Within rev-vdW-DF2, solid Fe(C14H8F6) (C14H8F6 has SMILES FC1(F)C(F)(F)C(F)([c-]2cccc2)C1(F)[c-]1cccc1) (molecular solid, space group: P21/c, formula units per primitive cell: 4) is found to have a mean Fe-C bond length of 2.024 Å, a shortest intermolecular F-H contact of 2.39 Å, a shortest intermolecular F-C contact of 3.11 Å, a shortest intermolecular C-H contact of 2.85 Å and a shortest intermolecular Fe-C contact of 4.15 Å.